Simulation summary

crystal	case	theory	remark	core-level Si 2p3/2 binding energy (from the vacuum level of the adsorbate-free surface, calibrated to one measured line) [eV]	core-level Si 2p3/2 binding-energy shift (relative to the substrate's own line) [eV]
F–Si(100)(2×1) with one Si–F bond per dimer atom	surface Si atom (bonded to F and 2 Si, and to N of the adsorbate; 1.4 Å below the adsorbate-free surface's top heavy atom) beside reacted pyridine (inserted into a surface Si-Si bond), at a coverage of 0.85/nm²	PBEsol ΔSCF on r2SCAN+rVV10 geometries	other products may be lower	107.08	1.45
non-crystalline SiO2 carrying 4.1 OH per nm² of surface	surface Si atom (bonded to 4 O, and to N of the adsorbate; 1.5 Å below the adsorbate-free surface's top heavy atom) beside intact adsorbed Al(NMe2)3, at a coverage of 0.69/nm²	HSE06 ΔSCF on r2SCAN+rVV10 geometries	its lab check passed, but had no case like this; one small patch, and a learned potential made the glass; the surface is metastable, as it has a lower form; at best metastable, as a reacted form is lower	108.74	-0.17